Simulation summary

formula & case & functional & remark & result \\
\hline
SiH$_{3}$SiHSiH$_{3}$–H bond-breaking step Si$_{3}$H$_{8}$* → SiH$_{3}$SiHSiH$_{3}$* + H* on Si-terminated NiSi$_{2}$(111) with 5.2 CH$_{2}$CHCH$_{2}$ nm⁻² preadsorbed & A = 1.15 nm² & r²SCAN+rVV10//rev-vdW-DF2 & the same calculation in rev-vdW-DF2 missed its lab check on clean surfaces' barriers; the surface itself rearranges; the layer has a lower arrangement that the search missed; the layer rearranges into a lower form than its reference; the search may have missed a lower arrangement of the layer; the barrier may be too low, as DFT didn't follow the whole path & reaction barrier measured from the adsorbed reactant 1.28 eV; activation energy of the reverse reaction from the separately adsorbed products 1.22 eV \\
hydroxylated (101) face of α-cristobalite SiO$_{2}$ with 4.9 OH nm⁻² present as single silanols & band of the bend of OH bonded to Si (mixed with the Si-O stretch of OH bonded to Si; motion of the slab's own bonds; the lower in wavenumber of 2 such; one mode per cell) at the reacting site before the step O-SiMe3* + SiCl4 → O-SiCl3* + SiMe3Cl (earlier: SiMe3(NMe2) binds at O-H and loses NMe2 as HNMe2), simulation cell of 1.6 nm² & HSE06-D3(BJ) & not checked against measurements & infrared band strength per cell for out-of-plane polarisation 0.7 km/mol \\
hydroxylated (001) surface of monoclinic HfO$_{2}$ with 7.6 bridging OH groups per nm² & surface O atom (bonded to 2 Hf, and to N of the adsorbate; accepting an H bond from O; 0.2 Å below the adsorbate-free surface's top heavy atom) beside reacted NF3 (split into NO (with O from the slab, on O) and 3 × F (on Hf)), 0.95 nm⁻² coverage & r²SCAN ΔSCF on r²SCAN+rVV10 geometries & its lab check passed, but had no case like this; other products may be lower & initial-state component of the O 1s binding energy shift with respect to the substrate line 1.33 eV \\
amorphous Si$_{3}$N$_{4}$ surface with 4.3 F/nm² and 4.3 NH/nm² & etch step (*N)2SiF2 + F2(g) → (*N)SiF3 + *NF (F2 breaking the Si-N back bond; once the site has reacted with 1 HF), 1.16 nm² slab cell, reaction at the Si with starting bonds of 1.58 and 1.58 Å to F and 1.72 and 1.74 Å to N, of which the 1.74 Å one is cleaved & r²SCAN+rVV10 & its edge-sharing tetrahedra may be unusually reactive; one patch of a glass that a learned potential made; one site of one small amorphous model; the surface is metastable, as it has a lower form & calculated E$_{g}$ (thin slab with surface states, after the step, any gaseous product desorbed) 3.69 eV \\